r²SCAN+SOC run on ZrTa [Cmmm] finished: formation energy = 0.19 eV/atom